r2SCAN+rVV10 shifted to the HSE06 gap run on Cs₂PdBr₄Cl₂ in I4/mmm finished: refractive index at 589 nm (across c) = 2.93, refractive index at 589 nm (along c) = 2.28
r²SCAN run on La2Pd4Zn5 in Fmmm finished: elastic constant (C44) = 38.0 GPa, elastic constant (C55) = 40.0 GPa, elastic constant (C66) = 37.2 GPa